Simulation summary

PtGeTe (P213) | r²SCAN | formation energy: -0.5 eV atom⁻¹
orthorhombic NbRhSi (Pnma), (013) surface | r²SCAN | work function Φ: 4.3 eV
orthorhombic NNaO2 (Imm2), (100) surface | r²SCAN | surface formation energy: 0.2 J m-2
orthorhombic GePtS (Pca21) | r²SCAN | ε∞: 15.80 | wavenumber of the softest optical phonon: 110 cm⁻¹ | max. Gamma-point phonon frequency (incl. LO/TO splitting): 364 cm⁻¹ | maximum refractive index n over all polarization directions: 4.01 | mean Born effective charge Z* of platinum: -2.16 e
Ni2FeSbO6 (R3) | r²SCAN+U | computed band-gap energy: 2.4 eV
orthorhombic Al2GeMgN4 (Pmn21), temperature: 300 | Boltzmann equation in PET-MAD, on a structure that the potential relaxed and DFT didn't | average κL at 300 K (MLIP, BTE): 83.09 W/m·K | MLIP-BTE lattice thermal conductivity κL in the best-conducting direction at 300 K: 84.76 W/m·K | min. principal κL (300 K, BTE, MLIP): 80.97 W/m·K | κL,max/κL,min at 300 K (MLIP, BTE): 1.05 | average isotopically pure lattice thermal conductivity at 300 K (BTE, machine-learning potential): 90.68 W/m·K | mean ratio of phonon linewidth to phonon frequency at 300 K from the Boltzmann equation with MLIP force constants: 0.32 %
cubic AuBaSi (P213) | r²SCAN | G: 26 GPa | elastic modulus: 68 GPa
Li3Cu2Al4 (P-3m1) | r²SCAN | bulk modulus: 80 GPa
tetragonal Mo3N4Ta3 (P4mm) | r²SCAN+rVV10, from the optical spectrum | Drude plasma frequency: 4.97 eV
double perovskite Ba2O6SbSm | HSE06 (remark: 4f levels left out) | computed Eg^dir: 5.71 eV
monoclinic AsGeMo (C2/m), (20-1) surface | r²SCAN | surface formation energy: 1.0 J m-2
HfZrS2 (R-3m) | r²SCAN+rVV10 | G: 58 GPa | elastic modulus: 155 GPa
cubic AlC4Ti3 (Pm-3m) | isotropic Eliashberg theory in r²SCAN | superconducting critical temperature Tc (isotropic Migdal–Eliashberg, r2SCAN, with any spin–orbit coupling correction): 1.1 K
triclinic C5CoMg4Ni2 (P-1) | r²SCAN+rVV10 | largest site-resolved magnetic moment: 1.38 Bohr magnetons | magnetic polarization J: 0.00 T | ferromagnetic stabilization energy relative to the lowest competing magnetic order: -141 meV per magnetic atom
trigonal MgN2Zr (P3m1) | HSE06 | net magnetization: 0.0 μB/atom
rhombohedral LiS2Ti (R3m) | LDA | net magnetization: 0.0 μB/atom